We ran RPBE on a Si dangling bond (backed by three N) near the interface of Si3N4 on the polar faces of Al0.25Ga0.75N (5.1 Å into the amorphous Si3N4 from interface 2, the N face, (000-1), of Al0.25Ga0.75N against Si3N4, total charge 0, reaction: among the atoms of Si-H + NH3, a step that breaks Si-H, Si-H and N-H and forms Si-H, Si-H and H-N) (remark: one path at one site in one model; a more direct path may be much lower; not checked against measurements) and found that its E_TS − [E(neutral passivated site) + E(NH3, gas)] is 3.29 eV.

We ran RPBE on Ge DB with Ge_2O backbonding near the GeO2/Ge(001) interface (0.9 Å into the Ge from interface 1, total charge 0, reaction: Ge-H + NH3 → Ge-NH2 + H2) (remark: one path at one site in one model; the bonds that change differ from those named; an end point may not be fully relaxed; may include a change elsewhere in the stack; more than one step, with one saddle converged; not checked against measurements) and found that its E_TS − [E(neutral passivated site) + E(NH3, gas)] is 2.62 eV.

When a Si dangling bond bonded to three C atoms near the interface between nitrided SiO2 and the polar faces of 4H-SiC (0.7 Å into the 4H-SiC from interface 1, the Si face, (0001), of 4H-SiC against nitrided SiO2, total charge 0, reaction: Si-H + NH3 → Si-NH2 + H2) is calculated with HSE06 hybrid DFT (remark: one path at one site in one model; an end point may not be fully relaxed; not checked against measurements), the E_TS − [E(neutral passivated site) + E(NH3, gas)] is 1.70 eV and the energy of the reaction end point, taking the isolated charge-neutral passivated site plus NH3(g) as zero is 1.49 eV.

When a Si dangling bond back-bonded to three O atoms near the interface of SiO2 on Si0.5Ge0.5(001) strained to Si (3.6 Å into the amorphous SiO2 from interface 2, total charge 0, reaction: Si-H + NH3 → Si-NH2 + H2) is calculated with HISS (remark: one path at one site in one model; an end point may not be fully relaxed; not checked against measurements), the E_TS − [E(neutral passivated site) + E(NH3, gas)] is 1.72 eV.